First-principles data

At the DFT (r2SCAN) level, Ti2MoNi (P4/mmm) shows an average volume per atom of 14.6 Å³ per atom.